Computed values

At the MACE-MPA-0+D3(BJ) (machine-learned potential) level, the rhombohedral SrSnS$_{3}$ (11$\bar{2}$0) surface (space group R$\bar{3}$) (13.6 Å slab) shows an E$_{surf}$ of 0.46 J m-2.
At the r²SCAN level, the (100) surface of BeGeN2 (space group Pna21) (7.7 Å film) shows an E$_{surf}$ of 2.14 J m-2.
According to HSE06, the tetragonal V$_{4}$W$_{3}$Mn (110) surface (space group P4/mmm) (6.4 Å slab) (remark: doubtful: it includes the strain energy of another functional's geometry) has an E$_{surf}$ of 3.46 J m-2.
According to MACE-MPA-0 (machine-learned potential), the rhombohedral Co$_{3}$Cu (11$\bar{2}$0) surface (space group R$\bar{3}$m) (7.4 Å slab) has an E$_{surf}$ of 2.25 J m-2.
According to vdW-DF3-opt1, the (11-20) surface of Ta2Mo (space group P-3m1) (9.1 Å film) (remark: doubtful: it includes the strain energy of another functional's geometry) has an E$_{surf}$ of 2.80 J m-2.
According to WC, the (100) surface of Ag2Al (space group P4/nmm) (8.6 Å film) (remark: doubtful: it includes the strain energy of another functional's geometry) has an E$_{surf}$ of 1.12 J m-2.
At the GGA-PBEsol level, the (100) surface of SrAg2GeSi (space group I4mm) (6.6 Å film) shows an E$_{surf}$ of 1.06 J m-2.
According to GGA-PBEsol, the tetragonal CaRu$_{2}$GeAs (100) surface (space group I4mm) (8.4 Å slab) has an E$_{surf}$ of 1.81 J m-2.
According to r2SCAN-L, the tetragonal Mg$_{4}$AgGa$_{5}$ (101) surface (space group P4/mmm) (8.9 Å slab) (remark: doubtful: it includes the strain energy of another functional's geometry) has an E$_{surf}$ of 0.73 J m-2.
At the MACE-MPA-0 (machine-learned potential) level, the (110) surface of V4CrMn (space group P4/mmm) (6.1 Å film) shows an E$_{surf}$ of 2.73 J m-2.
At the rev-vdW-DF2 level, the tetragonal ZrTiPd (101) surface (space group P4/mmm) (12.2 Å slab) (remark: doubtful: it includes the strain energy of another functional's geometry) shows an E$_{surf}$ of 2.11 J m-2.
At the vdW-DF3-opt1 level, the monoclinic Y$_{8}$IrZn$_{2}$ (110) surface (space group C2/m) (9.6 Å slab) (remark: doubtful: it includes the strain energy of another functional's geometry) shows an E$_{surf}$ of 1.16 J m-2.